DFT results

formula, symmetry, method, per-atom electron population of the occupied Hf(5d) states, band center ε_5d − EF of occupied Hf states [eV], per-atom electron population of the occupied Ni(3d) states, band center ε_3d − EF of occupied Ni states [eV], per-atom electron population of the occupied Zn(3d) states, band center ε_3d − EF of occupied Zn states [eV]
Zn4Ni15Hf, P4/mmm, r²SCAN, 3.3, -3.17, 8.9, -1.89, 10, -7.22